Simulation summary

triclinic C₁₆H₁₂CdN₁₀O₆ (space group P1̄, No. 2) / r2SCAN+rVV10 / avg. Bader charge (Cd) 1.42 e / avg. Bader charge (C) 0.60 e / avg. Bader charge (O) -0.53 e / avg. Bader charge (N) -0.93 e / avg. Bader charge (H) 0.12 e
tetragonal Ba₄Zn₃ (space group I4/mmm, No. 139) / r2SCAN+rVV10 / ε″ (interband, 3 eV) 5.6 / ε″ (interband, 5 eV) 2.6
monoclinic Na₃NpS₆Sc₂ (space group C2/m, No. 12) / DFT (r2SCAN) / Sc–S nearest-neighbor distance 2.61 angstrom / Np–S nearest-neighbor distance 2.78 angstrom / Na–S nearest-neighbor distance 2.80 angstrom
hexagonal DyMgPd (space group P6̄2m, No. 189) / DFT (r2SCAN) / reflectivity (450 nm) 47 % / reflectivity (550 nm) 62 % / reflectivity (633 nm) 63 % / reflectivity (650 nm) 63 %
monoclinic CeK₃S₆Y₂ (space group C2/m, No. 12) / hybrid DFT (HSE06) / theoretical electronic band gap 2.94 eV
2H-moly disulfide / r2SCAN with spin–orbit coupling / r2SCAN+SOC band gap 1.03 eV
Pd4Zn (space group R-3m) / DFT (r2SCAN) / avg. Bader charge (Pd) -0.12 e / avg. Bader charge (Zn) 0.47 e
tetragonal BaCu₆P₂ (space group P4/mmm, No. 123) / DFT (r2SCAN) / ΔEf -0.38 eV/atom